Computed values

According to DFT (PBEsol), a (100)-oriented monoclinic La₂Ag₂O₅ surface in #12 (18.4 Å film) (remark: doubtful) has a work function of 4.79 eV.
According to WC, a (100)-oriented tetragonal CaNi₂Ga₂ surface in #129 (8.2 Å film) has a computed band gap of 0.00 eV.